Simulation summary

formula	symmetry	theory	result
SrCaMg4	F-43m	r2SCAN meta-GGA	colour parameter L* 91; redness (a*) -2; CIELAB b* 21; metric chroma C*ab 21
Y5CuTe4	I4/m	r²SCAN+rVV10	principal EFG component Vzz at the Cu site -5.75 ×10²¹ V/m²; Cu-site field-gradient asymmetry parameter 0.00; unsigned quadrupole coupling constant (QCC) of Cu 30.6 MHz; highest zero-field quadrupole resonance frequency of the Cu nuclei 15.3 MHz; principal EFG component Vzz at the Te site 5.53 ×10²¹ V/m²; Te-site field-gradient asymmetry parameter 0.63
Co₄MnS₈	C2/m	r2SCAN meta-GGA	mean Bader basin volume V_Bader of Co 9.1 Å³; mean Bader basin volume V_Bader of Mn 9.6 Å³; mean Bader basin volume V_Bader of S 19.6 Å³
C12H17FN2O3	P-1	r²SCAN+rVV10	number of electrons in occupied 2p states per C atom 2.7; occupied C 2p band centre relative to the VBM -4.24 eV; number of electrons in occupied 1s states per H atom 0.7; occupied H 1s band centre relative to the VBM -4.19 eV; number of electrons in occupied 2p states per O atom 4.6; occupied O 2p band centre relative to the VBM -3.15 eV